{"compound": "double perovskite InAgCs2F6", "space_group": "Fm-3m, no. 225", "system": "+3% uniaxial strain along [001], other dimensions held", "method": "PBE", "remark": "doubtful", "harmonic average of the effective mass of holes over crystal directions [m₀]": 1.899}
{"compound": "1T-vanadous chloride", "space_group": "P-3m1, no. 164", "method": "PBE+D3(BJ)", "remark": "not the ground state; doubtful", "harmonic average of the effective mass of holes over crystal directions [m₀]": 5.958}
{"compound": "hexagonal AlInCu2O4", "space_group": "P-6m2, no. 187", "system": "at 2 GPa", "method": "PBE+D3", "remark": "doubtful: the differences between the cells may be largely numerical noise or rounding", "harmonic average of the effective mass of holes over crystal directions [m₀]": 1.721}
{"compound": "Ni2GeO4", "space_group": "Fd-3m", "method": "PBEsol", "harmonic average of the effective mass of holes over crystal directions [m₀]": 1.623, "maximum local spin moment [Bohr magnetons]": 1.538, "lab value": "ordered moment = 2.2 μB (spinel, for Ni, neutron diffraction)"}
{"compound": "rhombohedral SnMg2GeO6", "space_group": "R3, no. 146", "method": "PBE", "harmonic average of the effective mass of holes over crystal directions [m₀]": 2.005}
{"compound": "monoclinic Mg3GeO4", "space_group": "Cm, no. 8", "method": "GLLB-SC", "harmonic average of the effective mass of holes over crystal directions [m₀]": 2.606}
{"compound": "monoclinic ScLa3O6", "space_group": "Cm, no. 8", "method": "PBE", "remark": "doubtful", "harmonic average of the effective mass of holes over crystal directions [m₀]": 2.708}
{"compound": "trigonal AlSc2N3", "space_group": "P-3m1, no. 164", "system": "+2.4% uniaxial strain along [0001], other dimensions held", "method": "PBEsol", "harmonic average of the effective mass of holes over crystal directions [m₀]": 0.446}
{"compound": "La2ScAlO6", "space_group": "C2/m", "method": "LDA", "harmonic average of the effective mass of holes over crystal directions [m₀]": 1.403}
{"compound": "monoclinic Al2Ga4P5As", "space_group": "Cm, no. 8", "system": "-2% biaxial strain in the (001) plane", "method": "RPBE", "harmonic average of the effective mass of holes over crystal directions [m₀]": 0.301, "strain-induced change in total energy [meV per atom]": 8.215, "mean biaxial stress (tension positive) [GPa]": -3.004}
{"compound": "Pt3SnSe8", "system": "2D slab", "method": "PBEsol", "harmonic average of the effective mass of holes over crystal directions [m₀]": 0.577}
{"compound": "monoclinic SnPbSSe", "space_group": "Pm, no. 6", "system": "-1% biaxial strain in the (001) plane", "method": "GLLB-SC", "harmonic average of the effective mass of holes over crystal directions [m₀]": 0.587}
{"compound": "tetragonal potassium chloropalladite", "space_group": "P4/mmm, no. 123", "method": "r2SCAN+rVV10", "remark": "doubtful", "harmonic average of the effective mass of holes over crystal directions [m₀]": 2.482}
{"compound": "rhombohedral Sr4GeSeTe4", "space_group": "R3m, no. 160", "method": "PBEsol", "harmonic average of the effective mass of holes over crystal directions [m₀]": 0.494}
{"compound": "monoclinic BiYH2O4", "space_group": "Pm, no. 6", "method": "r2SCAN", "remark": "doubtful", "harmonic average of the effective mass of holes over crystal directions [m₀]": 1.677}
{"compound": "4H-zinc monosulfide", "space_group": "P63mc, no. 186", "system": "+0.8% biaxial strain in the (10-10) plane", "method": "PBEsol", "harmonic average of the effective mass of holes over crystal directions [m₀]": 0.410, "strain-induced change in total energy [meV per atom]": 0.775, "mean biaxial stress (tension positive) [GPa]": 1.151, "lab value": "unstrained ZnS (phase not stated): hole mass = 0.59 m_e"}